A neutral Br vacancy (V_Br) (4-fold site) in RbAgBr3 in #87 (relative to the pure elements, supercell of 30 atoms) was studied in r2SCAN, where its formation energy equals 0.86 eV. A neutral Zn-on-Pt antisite in RhPt2Zn in Cmmm (32-atom cell, from the pure elements) was studied in HSE06 (remark: doubtful: it includes the strain energy of another functional's geometry), where its formation energy equals -0.25 eV. Within MACE-MPA-0 (machine-learned potential), the neutral Y self-interstitial (Y_i) in Y6Au5Sn in #65 (relative to the pure elements, supercell of 36 atoms) is found to have a formation energy of 2.78 eV. Within LDA, a neutral P vacancy (site 1 of 2) in RbK3Au2P2 in Pm (32-atom cell, from the pure elements) (remark: doubtful: it includes the strain energy of another functional's geometry) is found to have a formation energy of 2.92 eV. Within HSE06, a neutral Zr-on-Ga antisite in Zr4GaSnC2 in P-6m2 (32-atom cell, from the pure elements) (remark: doubtful: it includes the strain energy of another functional's geometry) is found to have a formation energy of 2.20 eV. Within r2SCAN, a neutral Sc-on-Cu antisite (Sc_Cu) in Sc4Pd2CuIn in #166 (relative to the pure elements, supercell of 32 atoms) is found to have a formation energy of 1.62 eV. Within r2SCAN, a neutral Al vacancy (V_Al) in Sr2AlGeAs in #2 (relative to the pure elements, supercell of 30 atoms) is found to have a formation energy of 1.44 eV. A neutral Se-on-Pb antisite (site 1 of 4) in Pb8S4SeTe3 in P-1 (32-atom cell, from the pure elements) was studied in PET-OMAD-S (machine-learned potential), where its formation energy equals 1.91 eV. Within PBEsol, a neutral vanadium vacancy (Vac_V) in TaV2W3 in #123 (relative to the pure elements, supercell of 24 atoms) is found to have a formation energy of 4.18 eV. A neutral Rb vacancy (V_Rb) (4-fold site) in Rb4NiO4 in #12 (relative to the pure elements, supercell of 36 atoms) was studied in PBEsol, where its formation energy equals 1.87 eV. Within r2SCAN, a neutral Zr-on-Mo antisite (Zr_Mo) in Zr2WMoC4 in #10 (relative to the pure elements, supercell of 32 atoms) is found to have a formation energy of -1.84 eV. A neutral O vacancy (V_O) (site 5 of 10) in triclinic hilgardite (Ca2H2B5O10Cl) in #1 (relative to the pure elements, supercell of 40 atoms) was studied in LAK (remark: doubtful: it includes the strain energy of another functional's geometry), where its formation energy equals 6.32 eV.